DFT results

| crystal | space group | system | theory | EA [eV] |
|---|---|---|---|---|
| trigonal GaBiTeO6 | #149 | (11-20) slab, 10.4 Å thick film | HSEsol+SOC | 4.52 |